First-principles data

cubic C (carbon) (space group Fd-3m), tin–nitrogen complex (Sn_C–N_C), charge +1, atom: Sn with 6 C at 1.87 to 2.57 Å and 1 N at 1.91 Å, part of the defect by HSE06 ΔSCF on r2SCAN geometries (remark: such values missed their lab check, which had only other elements; one k-point can split like atoms by about 0.3 eV) => core-level Sn 3d binding-energy shift (relative to Sn on C's site at charge 0) 1.64 eV